Simulation summary

formula	symmetry	functional	mean Ag-site bond distance (CN = 4) [Å]
AuAgNi2Se8	#12	r2SCAN	2.559